Computed values

Formula & Symmetry & Case & Theory & Result \\
\hline
Sn3Si2 & Cm & Ge substituting for Si (next to 1 Si and 3 Sn), 1 in 12 & HSE06 & density of states N(E) averaged over approximately EF ± 0.4 eV 0.047 states/eV per atom \\
MnFe2Ni3 (010) surface & Amm2 & 6.9 Å thick film & HSE06 & magnetic moment per atom 2.11 μB/atom \\